crystal & symmetry & system & method & result \\
\hline
β-nickelous oxalate & - & - & r2SCAN+U & phonon mean free path at 50% cumulative lattice thermal conductivity at 300 K (BTE, r2SCAN+U) 22.1 nm; relative weight of four-phonon processes in the scattering of heat-conducting phonons at 300 K (r2SCAN+U Boltzmann transport) 11.2 % \\
tetragonal ordered In$_{0.75}$Al$_{0.25}$Sb & I-42m & - & r2SCAN+rVV10 & κ$_{lat}$ along the a axis at 300 K from the phonon Boltzmann equation in r2SCAN 12.10 W/(m·K); κ$_{lat}$,b (300 K, BTE, r2SCAN) 12.10 W/(m·K); c-axis κ$_{lat}$ at 300 K from first-principles Boltzmann transport (r²SCAN) 10.70 W/(m·K); MFP below which phonons contribute 50% of κ$_{lat}$ at 300 K (r²SCAN, BTE) 312.9 nm; r2SCAN-BTE orientationally averaged lattice thermal conductivity at 300 K in the isotopically pure limit 11.69 W/(m·K); 4-phonon to total scattering rate ratio for heat-carrying modes (phonon BTE, r2SCAN, 300 K) 19.2 % \\
hexagonal Zr$_5$CuIn$_3$ & P-62m & - & r2SCAN & cell volume per atom 21.5 Å3/atom \\
hexagonal lanthanum(III) fluoride & P6$_3$/mmc & (10-10) face & r2SCAN & surface energy σ 0.62 J/m² \\